[DFT-PBEsol] tetragonal strontium titanium niobium oxide Sr2TiNbO6 in I4/m, +1.5% (001) biaxial strain: near-Fermi-level density of states (DOS, window half-width ≈ 0.2 eV) = 0.213 states/eV per atom, strain energy = 5.298 meV per atom, mean biaxial stress (tension positive) = 4.826 GPa